Simulation summary

Calculations on ordered Sn0.4Ge0.2Si0.4 in C2/m with HSE06 hybrid DFT (remark: doubtful: it includes the strain energy of another functional's geometry) yield a formation energy of 0.11 eV/atom.
With TM, we obtain for Y2SbTe in P4/mmm (remark: doubtful: it includes the strain energy of another functional's geometry) a formation energy of -1.36 eV/atom.
With MACE-MPA-0 (machine-learned potential), we obtain for Cs2SeTe2 in Cmc2_1 (remark: doubtful: it relaxed to a cell whose proportions differ from the given one's by over 8%) a formation energy of -0.79 eV/atom.
Calculations on Ta2VO6 in C2/m with DFT-LDA (remark: doubtful: it includes the strain energy of another functional's geometry) yield a formation energy of -2.79 eV/atom.
Calculations on Ag3Au5Sn in Imm2 with HSE06 hybrid DFT yield a formation energy of -0.06 eV/atom.
With PET-OMat-S+D3(BJ) (machine-learned potential), we obtain for ZrPtSSe3 in Cm a formation energy of -0.82 eV/atom.
Calculations on Ag2HgSnS4 in Pmn21 with MS-PBEl (remark: doubtful: it includes the strain energy of another functional's geometry) yield a formation energy of -0.16 eV/atom.
Calculations on BaCu2GeSe4 in P3_121 with SCAN (remark: doubtful: it includes the strain energy of another functional's geometry) yield a formation energy of -0.81 eV/atom.
Calculations on alpha-Ti2O3 with DFT (PBEsol) yield a formation energy of -3.02 eV/atom. In experiments on it, the formation enthalpy is -1521.6 kJ/mol (298 K).
With MS-PBEl, we obtain for Sn2PtS4Se2 in Cm (remark: doubtful: it includes the strain energy of another functional's geometry) a formation energy of -0.33 eV/atom.
Calculations on Ta2Mo5C3N4 in P-6m2 with DFT-LDA (remark: doubtful: it includes the strain energy of another functional's geometry) yield a formation energy of -0.58 eV/atom.
With r2SCAN meta-GGA, we obtain for La6PAs5 in C2/m a formation energy of -1.84 eV/atom.
Calculations on Y2Se3 in R-3c with r2SCAN+rVV10 (remark: doubtful: it includes the strain energy of another functional's geometry) yield a formation energy of -2.18 eV/atom.
Calculations on Hf4AuZnN2 in P-6m2 with PET-MAD-S 1.6 (machine-learned potential) yield a formation energy of -1.10 eV/atom.
With MS-B86bl, we obtain for HfTiNbSi6 in Imm2 (remark: doubtful: it includes the strain energy of another functional's geometry) a formation energy of -0.34 eV/atom.
Calculations on LaCr2P2 in I4/mmm with PET-OMat-S (machine-learned potential) yield a formation energy of -0.83 eV/atom.